First-principles data

Formula  Case  Functional  Remark  Result
rutile (titanium dioxide)  point defect Os(Ti), charge state 0, spin S = 1, roughly D2h local symmetry  DD-PBE0 on HSE06 geometries  -  net spin on all the O atoms 0.53 electrons; net spin on all the Os atoms 1.37 electrons; net spin on all the Ti atoms 0.10 electrons
zircon (ZrSiO₄)  point defect v(Zr), q = -1, S = 1/2, approximately C1 symmetry  DD-PBE0 on HSE06 geometries  this charge is never the stable one; the state is in doubt  net spin on all the O atoms 1.01 electrons; net spin on all the Si atoms -0.01 electrons; net spin on all the Zr atoms -0.01 electrons